DFT results

Q: What does HSE06 on r2SCAN geometries give for an In atom (bonded to 6 O; 2.77 Å from the defect) at interstitial H (charge +1; as a hydroxyl; nearest metals In at 2.6 Å, Ga at 2.7 Å, In at 2.7 Å, In at 2.8 Å and In at 2.8 Å) in amorphous mixed oxide of indium, gallium and zinc in the atomic proportions 3:1:1 (remark: such values missed their lab check, which had only other elements; a learned potential made the glass)?
A: The quadrupole coupling C_Q of ¹¹⁵In is -123 MHz.